Crystal; Symmetry; Case; Functional; Remark; Result
RhPtTi₂; P4/mmm, No. 123; -; GGA-PBEsol; doubtful: the cell is unstable against strain in DFT; "C11 207.1 GPa; C12 264.0 GPa; C13 141.8 GPa; C33 350.6 GPa; C44 61.42 GPa"
AgHF₂; R3̄m, No. 166; at the lattice parameters of NaHF₂; GGA-PBEsol; -; "C11 50.99 GPa; C12 115.5 GPa; C13 116.3 GPa; C33 124.3 GPa; C44 -25.56 GPa"
delafossite CuScO₂; R3̄m, No. 166; -; rigid-ion Morse (force field); -; "C11 226.5 GPa; C12 69.24 GPa; C13 82.55 GPa; C33 519.0 GPa; C44 -9.17 GPa"
TaCu₂Ga; Fm3̄m, No. 225; -; PET-OMAD-S (machine-learned potential); -; "C11 148.3 GPa; C12 160.6 GPa; C44 36.76 GPa"
TiPd₂; I4/mmm, No. 139; -; GGA-PBEsol; doubtful: the cell is unstable against strain in DFT; "C11 183.6 GPa; C12 223.4 GPa; C13 149.8 GPa; C33 256.8 GPa; C44 77.76 GPa"
TiAgCu₂; I4̄m2, No. 119; -; EAM (force field); doubtful: it relaxed to a cell whose proportions differ from the given one's by over 8%; "C11 115.2 GPa; C12 118.7 GPa; C13 101.0 GPa; C33 148.3 GPa; C44 49.31 GPa"
B2 TiAl; Pm3̄m, No. 221; -; MACE-MPA-0 (machine-learned potential); doubtful: the cell is unstable against strain in DFT; "C11 40.73 GPa; C12 119.7 GPa; C44 73.86 GPa"
Mo₂RuCu; P4mm, No. 99; -; PET-OMat-S (machine-learned potential); -; "C11 257.5 GPa; C12 214.6 GPa; C13 194.8 GPa; C33 315.5 GPa; C44 -7.87 GPa"
KAlSi; F4̄3m, No. 216; -; PET-OMat-S (machine-learned potential); -; "C11 86.14 GPa; C12 5.73 GPa; C44 0.12 GPa"
TiGe₃; I4/mmm, No. 139; -; GGA-PBEsol; doubtful: the cell is unstable against strain in DFT; "C11 117.1 GPa; C12 139.3 GPa; C13 62.02 GPa; C33 128.8 GPa; C44 -21.04 GPa"
GaSbBP₃; P3m1, No. 156; -; PET-OMAD-S (machine-learned potential); doubtful: the cell is unstable against strain in DFT; "C11 105.2 GPa; C12 33.74 GPa; C13 31.95 GPa; C33 86.41 GPa; C44 -21.92 GPa"
W; P6/mmm; -; AM05; doubtful: the cell is unstable against strain in DFT; "C11 364.6 GPa; C12 357.9 GPa; C13 133.9 GPa; C33 708.4 GPa; C44 -88.36 GPa"